{"compound": "a-InGaO (In:Ga = 1:5)", "system": "O atom (bonded to 3 Ga; 1.90 Å from the defect) at interstitial H (charge -1; as a hydroxyl; nearest metals Ga at 2.3 Å, Ga at 2.5 Å, Ga at 2.6 Å, Ga at 2.7 Å and Ga at 2.9 Å)", "method": "DFT-r2SCAN", "remark": "such values missed their lab check; a learned potential made the glass; metals trap two of the electrons, and in HSE06 such forms are almost never as stable as charge +1; includes a lasting rearrangement of the glass", "¹⁷O C_Q [MHz]": 4.28, "EFG asymmetry parameter η": 0.65}
{"compound": "reaction Al(iPr-amd)I* → Al(iPr-amd)* + I* on Al/Cu-terminated θ-CuAl2(101)", "system": "iPr-amd: N,N'-diisopropylacetamidinate", "method": "optB88-vdW//rev-vdW-DF2", "remark": "this method puts whole depositions too far uphill", "ΔE_rxn (species adsorbed separately) [eV]": 0.14}
{"compound": "a-InZnO (In:Zn = 1:2)", "system": "In atom (neighbours O at 2.11, 2.15, 2.21 and 2.32 Å; H at 1.80 Å; nearest metal Zn at 3.01 Å; 1.8 Å from the defect) at an O vacancy holding two H (charge 0; as two H on metals; the missing O was bonded to 1 In and 3 Zn; nearest metals Zn at 1.9 Å, Zn at 2.0 Å, In at 2.1 Å, Zn at 2.7 Å and Zn at 2.9 Å)", "method": "r2SCAN ΔSCF", "remark": "not checked against measurements; a learned potential made the glass", "In 3d core-level shift (CLS) from the mean In binding energy in the pristine film [eV]": 0.20}
{"compound": "reaction Rh(C2H4)2(acac)* + O* → Rh(CH3C(O)CHC(CH2)O)(C2H4)2* + OH* on Rh(211) precovered with 7.9 O per nm²", "system": "1.78 nm² cell, acac: acetylacetonate", "method": "r2SCAN+rVV10//rev-vdW-DF2", "remark": "the same calculation in rev-vdW-DF2 missed its lab check on clean surfaces' barriers; the barrier may be too high, as the path starts above the reactants' lowest state; the slab's lower magnetic state isn't used; it binds differently on the clean surface; the clean surface's cell may differ in width", "transition-state energy relative to that on the clean surface, both referenced to the gas phase [eV]": 2.29}